α-quartz SiO2 [P3221], element: Si, hole: whole; r2SCAN, with a whole hole; first-inflection energy of the silicon K absorption edge with a full 1s core hole: 1847.5 eV; position of the lowest-energy peak in the silicon K-edge X-ray absorption spectrum calculated with a full 1s core hole: 1848.0 eV; X-ray absorption cross section at the first maximum of the silicon K edge in the full-core-hole approximation: 0.813 Mb; energy of the strongest Si K-edge peak (full core hole): 1848.0 eV